formula; symmetry; case; method; remark; result
α-cristobalite SiO2(101) with 4.9 single silanols per nm²; -; "band of the bend of CH bonded to two C and Hf (the highest in wavenumber of 5 such; 2 modes per cell) at the reacting site after the step O-H* + Hf(MeCp)2Me(OMe) → O-Hf(MeCp)2(OMe)* + CH4, 1.6 nm² cell"; rev-vdW-DF2; "such values missed their lab check in r2SCAN+rVV10; the product may have lower forms"; intensity-weighted centroid of the harmonic frequencies 1220 cm-1
HZO; Pc; gallium substituting for hafnium adjacent to a hydrogen interstitial defect, polar orthorhombic phase, Hf and Zr in alternate (001) planes, charge -2, C1 symmetry, local vibrational mode: the 2nd highest of 3; RPBE at r2SCAN's lattice; the structure may be metastable in r2SCAN; mode frequency (harmonic) 1345 cm-1
Si(110)–H surface; -; band of the bend of SiH bonded to Ge and two Si (2 modes per cell) at the reacting site after the step H* + H* → H2(g) (at two bonded surface atoms (Si-H and Ge-H)), simulation cell of 1.3 nm²; DFT (PBEsol); the product may have lower forms; intensity-weighted centroid of the harmonic frequencies 583 cm-1
hydroxylated (1̄11) face of monoclinic-phase HfO₂ with singly coordinated OH at 2.3 nm⁻² and bridging OH at 2.3 nm⁻²; -; band of the Hf-Cl stretch of Cl bonded to Hf (one mode per cell) at the reacting site after the step (O)2HfCl2* + H2O → (O)2HfCl(OH)* + HCl (earlier: HfCl4 binds at O-H and loses Cl as HCl, then the grafted group loses Cl as HCl to another O-H), simulation cell of 1.3 nm²; rev-vdW-DF2; "such values missed their lab check in r2SCAN+rVV10; the product may have lower forms; less sure, as it couples to atoms that were held"; harmonic normal-mode frequency 360 cm-1
hydroxylated (0001) surface of α-Al₂O₃ at a bridging OH coverage of 15.3 nm⁻²; -; "band of the bend of OH bonded to two Al (mixed with the bend of OH bonded to two Al and Hf; the 2nd highest in wavenumber of 4 such; 2 modes per cell) at the reacting site after the step O-H* + O-HfCl3* → (O)2HfCl2* + HCl (earlier: HfCl4 binds at O-H and loses Cl as HCl), simulation cell of 1.4 nm²"; rev-vdW-DF2; "such values missed their lab check in r2SCAN+rVV10; the product may have lower forms"; intensity-weighted centroid of the harmonic frequencies 912 cm-1
hydrogen-terminated germanium (100)-(2×1) with one hydrogen atom at each end of every dimer; -; "band of the rock of CH2 bonded to C and N (mixed with the rock of CH3 bonded to C; rock of CH3 bonded to N; the higher in wavenumber of 2 such; 2 modes per cell) at the reacting site after the step Ge-H* + Hf(NEtMe)4 → Ge-Hf(NEtMe)3* + HNEtMe, simulation cell of 1.3 nm²"; r2SCAN+rVV10; the product may have lower forms; intensity-weighted centroid of the harmonic frequencies 1157 cm-1
NH₂/NH-terminated β-Si₃N₄(0001) (6.0 NH₂ nm⁻², 6.0 NH nm⁻²); -; "loss peak (mostly the wag of NH2 bonded to two Si) in the infrared difference spectrum (after less before, reacting groups only, field normal to the surface, 20 cm-1 line width) of the step N-MoCl4* + NH3 → N-MoCl3(NH2)* + HCl (earlier: MoCl5 binds at N-H and loses Cl as HCl; one surface proton had also moved), simulation cell of 1.5 nm²"; r2SCAN+rVV10; "such values missed their lab check in r2SCAN+rVV10; the product may have lower forms"; harmonic normal-mode frequency 1242 cm-1
pristine Cu(111) slab; -; band of the scissor of CH2 bonded to C and S (one mode per cell) at the reacting site after the step EtSH → SEt* + H* (EtSH dissociates at a bond to H), simulation cell of 0.9 nm²; rev-vdW-DF2; "such values missed their lab check in r2SCAN+rVV10; the product may have lower forms"; harmonic normal-mode frequency 1398 cm-1